Simulation summary

Within r²SCAN+rVV10, monoclinic Cu₂Mo₂Te₅ (No. 14) is found to have a volume of 23 Å³ per atom.
Within r²SCAN+rVV10, monoclinic CuZrSbO₅ (No. 14) is found to have a volume of 12 Å³ per atom.
Within r²SCAN+rVV10, trigonal zirconium(IV) carbonate (No. 159) is found to have a volume of 13 Å³ per atom.
monoclinic LaLuTe₃ (No. 11) was studied in r²SCAN+rVV10, where its volume equals 33 Å³ per atom.
hexagonal In₂B (No. 191) was studied in DFT-r2SCAN, where its volume equals 19 Å³ per atom.
tetragonal Mn₃FeNi₄ (No. 139) was studied in DFT-r2SCAN, where its volume equals 12 Å³ per atom.
Within DFT-r2SCAN, rhombohedral ZrWC₂ (No. 166) is found to have a volume of 11 Å³ per atom.
Within r²SCAN+rVV10, rhombohedral Ge₂Bi₅ (No. 166) is found to have a volume of 29 Å³ per atom.